DFT (LDA) predicts that BiNa6Sb (P-6m2, hexagonal) (ε_[0001] = +2%, uniaxial) has a lowest optical phonon at the zone centre (negative if imaginary) of 40.42 cm⁻¹.

DFT-r2SCAN predicts that Ge2SSb2Te4 (Cm, monoclinic) (remark: doubtful: the gap is so narrow that the bands may be inverted) has a mean electron mass of 0.10 electron masses.